DFT results

triclinic ordered BiSbSe0.5Te2.5 (space group P1), neutral Bi_Sb (next to 1 Se and 5 Te), 30-atom cell by HSE06 -> computed widest gap near the Fermi level 0.703 eV, computed gap between filled and empty levels 0.703 eV
trigonal AlGa2P3 (space group P3m1), neutral V_P (next to 3 Al and 1 Ga), 24-atom cell by HSE06 -> computed widest gap near the Fermi level 0.885 eV, computed gap between filled and empty levels 0.000 eV
β-SiC, B_C, 1 in 27 by PBEsol (remark: doubtful: the moment doesn't fit the electron count, so bands are partly filled on this k-mesh) -> computed widest gap near the Fermi level 0.883 eV, computed gap between filled and empty levels 0.000 eV; vs experiment: undoped SiC (3C, F-43m): band gap 2.39 eV (298 K)
hexagonal ordered CsMgBr1.5I1.5 (space group P-6m2), neutral V_Cs (site 1 of 2), 30-atom cell by LAK -> computed widest gap near the Fermi level 4.459 eV, computed gap between filled and empty levels 0.000 eV
ZnO, neutral V_Zn, 36-atom cell by PBEsol (remark: doubtful: the moment doesn't fit the electron count, so bands are partly filled on this k-mesh) -> computed widest gap near the Fermi level 0.901 eV, computed gap between filled and empty levels 0.000 eV; vs experiment: undoped ZnO (wurtzite, P63mc): band gap 3.37 eV (bulk)
cubic MgO (space group F-43m), Li_Mg, 1 in 16 by HSEsol -> computed widest gap near the Fermi level 4.487 eV, computed gap between filled and empty levels 0.000 eV, net spin moment of the cell 1 μB, largest spin moment on one atom 0.184 μB; vs experiment: undoped MgO (rock-salt, Fm-3m): band gap 8.0 eV (approximate value)
chalcopyrite ZnGeP2 (space group I-42d), neutral P vacancy, 32-atom cell by PBE+D3(BJ) (remark: doubtful: the moment doesn't fit the electron count, so bands are partly filled on this k-mesh) -> computed widest gap near the Fermi level 0.647 eV, computed gap between filled and empty levels 0.000 eV; vs experiment: undoped ZnGeP2 (chalcopyrite, I-42d): band gap 2.2 eV (0 K, direct)
tetragonal VF2 (space group P42/mnm), neutral H_i, 24-atom cell by PBE -> computed widest gap near the Fermi level 0.498 eV, computed gap between filled and empty levels 0.498 eV